{"compound": "CrV2CN2", "space_group": "Fmmm", "system": "+0.5% biaxial strain in the (001) plane", "method": "GGA-PBEsol", "magnetic moment per atom [μB per atom]": 0.00}
{"compound": "Al2Co3Ta", "space_group": "P4/mmm", "method": "GGA-PBEsol", "average volume per atom [Å³ per atom]": 12.0}
{"compound": "Bi2Ca4O", "space_group": "I4/mmm", "method": "HSE", "electron effective mass [m_0]": 0.24}
{"compound": "WVB4", "space_group": "Pmmm", "method": "PET-MAD-S 1.6 (machine-learned potential)", "softest optical mode frequency at q = 0 (negative if unstable) [cm⁻¹]": 149.0}
{"compound": "Cu12NbTi2", "space_group": "I4/m", "system": "at a pressure of 5 GPa", "method": "GGA-PBEsol", "D(E) averaged from about 0.4 eV below to about 0.4 eV above EF [states/eV per atom]": 0.558}
{"compound": "Pd2PtLi", "space_group": "P4/mmm", "method": "GGA-PBEsol", "ΔHf [eV/atom]": -0.29}
{"compound": "Mg2Pb2SSe3", "space_group": "P3m1", "method": "GGA-PBEsol", "electron effective mass [m_0]": 0.65}
{"compound": "Ca3PbSe4", "space_group": "P4/mmm", "method": "GGA-PBEsol", "ΔHf [eV/atom]": -1.65}
{"compound": "Cd5SSeTe3", "space_group": "Cm", "system": "biaxial ε∥ = +4.5%, (001) plane", "method": "Stillinger-Weber (force field)", "average volume per atom [Å³ per atom]": 32.1}
{"compound": "BiZnAg", "space_group": "C2/m", "system": "biaxial ε∥ = +2.4%, (010) plane", "method": "HSE", "average volume per atom [Å³ per atom]": 23.7}
{"compound": "YGe3", "space_group": "Cmcm", "system": "at a pressure of 2 GPa", "method": "vdW-DF-cx", "D(E) averaged from about 0.2 eV below to about 0.2 eV above EF [states/eV per atom]": 0.307}
{"compound": "ScPt5Sb", "space_group": "P4/mmm", "method": "HISS", "softest optical mode frequency at q = 0 (negative if unstable) [cm⁻¹]": 87.78}
{"compound": "Pd2Cu5", "space_group": "C2/c", "method": "r²SCAN", "calculated E_gap [eV]": 0.00}
{"compound": "Sn2BiKO6", "space_group": "R3", "system": "in the unit cell of KBiTi2O6", "method": "GGA-PBEsol", "energy at which optical absorption first reaches 10 per micrometre [eV]": 3.605, "optical reflectivity at a wavelength of 589 nm [%]": 16.58, "n at 589 nm": 2.374, "589 nm extinction coefficient": 0.000, "n at 193 nm": 2.112, "193 nm extinction coefficient": 1.063}
{"compound": "AlScCl6", "system": "2D sheet, under an in-plane biaxial strain of +0.75%", "method": "GGA-PBEsol", "electron effective mass [m_0]": 1.66}
{"compound": "Ga4AgPd3Ca2", "space_group": "P-4m2", "system": "biaxial ε∥ = +0.5%, (001) plane", "method": "r²SCAN", "calculated E_gap [eV]": 0.00}
{"compound": "WY6Se12", "space_group": "R-3", "method": "B3PW91", "calculated lowest direct bandgap [eV]": 1.272}
{"compound": "Pb6SiS8", "space_group": "F-43m", "method": "r²SCAN", "average volume per atom [Å³ per atom]": 34.1}
{"compound": "Au4RuSc5", "space_group": "P4/mmm", "method": "PET-OMat-S (machine-learned potential)", "G_VRH [GPa]": 39.10, "polycrystalline Young's modulus (Hill) [GPa]": 104.9, "elastic modulus C11 [GPa]": 153.5, "elastic modulus C12 [GPa]": 87.13, "elastic modulus C13 [GPa]": 91.35, "elastic modulus C33 [GPa]": 141.9}
{"compound": "CuLaGe", "space_group": "P-6m2", "system": "biaxial ε∥ = +0.75%, (0001) plane", "method": "vdW-DF3-opt1", "average volume per atom [Å³ per atom]": 21.5}
{"compound": "CO2-I", "system": "[110] axis strained by +3%, remaining dimensions unchanged", "method": "r2SCAN+D3(BJ)", "total energy per atom referenced to zero strain [meV atom⁻¹]": 0.181, "uniaxial stress σ (positive in tension) [GPa]": 0.552}
{"compound": "Sn3Ta2SSe9", "space_group": "P3m1", "method": "rev-vdW-DF2", "average volume per atom [Å³ per atom]": 24.2}
{"compound": "ZrSe2", "space_group": "R-3m", "method": "r2SCAN+D3(BJ)", "bulk modulus B0 [GPa]": 33}
{"compound": "In3Cu", "space_group": "Pm-3m", "method": "DFT-LDA", "remark": "doubtful: it includes the strain energy of another functional's geometry", "ΔHf [eV/atom]": 0.20}
{"compound": "Ga2Y2Sc3N7", "space_group": "R3m", "method": "GGA-PBEsol", "average volume per atom [Å³ per atom]": 11.5}
{"compound": "Al2V3C2N3", "space_group": "R3m", "system": "biaxial ε∥ = -3%, (10-10) plane", "method": "TASK", "calculated E_gap [eV]": 0.00}
{"compound": "RhTa5", "space_group": "Cmmm", "system": "+1% uniaxial strain parallel to [100]", "method": "r²SCAN", "cell parameter a [angstrom]": 3.309, "lattice parameter b [angstrom]": 13.59, "lattice constant c [angstrom]": 4.593, "density [g/cm³]": 16.20, "mean distance to the closest neighbouring atom [angstrom]": 2.785, "minimum distance from Ta to its nearest neighbors [angstrom]": 2.764}
{"compound": "SrLaAlO4", "space_group": "I4mm", "method": "WC", "electron effective mass [m_0]": 0.66}
{"compound": "Al3Zn7", "space_group": "C2/m", "method": "HSE", "ΔHf [eV/atom]": 0.04}
{"compound": "Sn7Co2La3", "space_group": "Cmmm", "method": "GGA-PBEsol", "ΔHf [eV/atom]": -0.64}
{"compound": "Al6Si5", "space_group": "R-3c", "method": "HSE", "calculated lowest direct bandgap [eV]": 1.316, "hole conductivity effective mass (directional harmonic mean) [m_0]": 0.341}
{"compound": "Al2V5C3", "space_group": "R-3m", "method": "rVV10+SOC", "D(E) averaged from about 0.2 eV below to about 0.2 eV above EF [states/eV per atom]": 0.521}